Calculated properties

We ran PBEsol+SOC on Cu2Ru3O8 (C2/m) and found that its magnetization M is 0.12 μB/atom. We ran HSE06 hybrid DFT on the (11-20) facet of NiAs-type MgTe (6.3 Å film) and found that its surface energy σ is 0.49 J/m^2. When ZrMnZnCu3 (R3m) is calculated with HSE06 hybrid DFT (remark: doubtful: it includes the strain energy of another functional's geometry), the excess enthalpy over a mechanical mixture of F-43m ZrMnZn4 and F-43m ZrMnCu4 is -55.01 meV/atom. When a slab cut parallel to the (001) plane of Au4Cu2Zn3 (about 12 Å thick (on the ordered crystal's own axes), with Ag for the outermost Au) is calculated with HISS, the E_vac − EF is 4.08 eV. We ran r2SCAN meta-GGA on Zn substituting for V in zircon-type LuVO4 (I41/amd) (1 in 6) and found that its unit-cell parameter a is 7.018 Å, its c-axis lattice parameter is 6.287 Å, its mean dopant–neighbour distance over the 4 closest atoms is 1.848 Å and its ΔV/V (per-atom volumes) is 1.213 %. We ran MS-B86bl on ordered CsKSn0.5Ge0.5F6 (C2) (remark: doubtful: it includes the strain energy of another functional's geometry) and found that its excess enthalpy over a mechanical mixture of P312 CsKSnF6 and P312 CsKGeF6 is 0.601 meV/atom. We ran PBEsol+DMFT on Co-site Zn (Zn_Co) (site 3 of 4) in Rh3Co7 (P-6m2) (14.3% Zn) and found that its largest paramagnetic-state d-shell local moment at long times is 0.934 μB and its largest equal-time local magnetic moment of any d shell is 1.681 μB. When Sn-site Pb (Pb_Sn) in ordered Sn0.125Ge0.25Si0.625 (Amm2) (1 in 4) is calculated with r2SCAN+SOC (remark: doubtful: it includes the strain energy of another functional's geometry), the substitutional energy is 0.68 eV. We ran HSE06 hybrid DFT on the (10-10) surface of Sr2CaO3 (P-3m1) (9.2 Å film) and found that its electron affinity χ is 1.82 eV. When the (110) surface of Sc3AgIn2 (P4/mmm) (4.7 Å film) is calculated with r2SCAN+SOC, the surface energy σ is 1.13 J/m^2. We ran PET-OMat-S (machine-learned potential) on Nb-site Na (Na_Nb) in NbW2 (Fd-3m) (1 in 8) and found that its substitutional energy is 2.71 eV. When the (100) surface of YRu2GeSi (I4mm) (8.3 Å film) is calculated with HSE06 hybrid DFT, the calculated energy gap is 0.00 eV. We ran r2SCAN meta-GGA on Mg12AuIn3 (P4/mmm) and found that its unit-cell parameter a is 4.428 Å and its c-axis lattice parameter is 17.44 Å. We ran rev-vdW-DF2 on the (101) facet of WRu3Si2 (P4/mmm) (11.0 Å film) and found that its E_vac − EF is 4.61 eV. When a sheet of Ta2W3S10 (Cm) (2 layers) is calculated with rVV10, the calculated energy gap is 0.00 eV. We ran optB88-vdW on the (100) surface of Ta2VRu5 (Pbam) (13.3 Å film) and found that its E_vac − EF is 4.38 eV.